Within DFT-r2SCAN, MgZr<sub>6</sub>Zn in P4/mmm, no. 123 is found to have a nearest neighbours (Zr–Zn) of 3.07 Å, a nearest neighbours (Zr–Zr) of 3.07 Å and a nearest neighbours (Mg–Zr) of 3.12 Å.